First-principles data

ordered Hg0.8Zn0.2S (space group No. 119) was studied in Stillinger-Weber (force field), where its elastic stiffness coefficient c44 equals 21.58 GPa, its νH equals 0.363, its speed of sound (longitudinal, polycrystalline) equals 3.766 km/s, its transverse acoustic velocity vT in polycrystalline form equals 1.749 km/s and its Debye temperature derived from elastic moduli equals 203.4 K.
Mg2CdZn2Te5 (space group I-4m2) was studied in PET-OMAD-S (machine-learned potential), where its elastic stiffness coefficient c44 equals 20.37 GPa, its νH equals 0.328, its speed of sound (longitudinal, polycrystalline) equals 3.513 km/s, its transverse acoustic velocity vT in polycrystalline form equals 1.778 km/s and its Debye temperature derived from elastic moduli equals 188.3 K.